SrPtIn3 in Pnma | r2SCAN | N(E<sub>F</sub>) including spin-orbit coupling 0.31 per eV per atom